First-principles data

## monoclinic LiMg₃Hf₄Co₆ intermetallic (No. 6)
r²SCAN results
remark: doubtful: the average over energy may be far from the value at the Fermi level itself, and can even change the other way
density of states within about 0.4 eV of the Fermi level: 0.768 states/eV per atom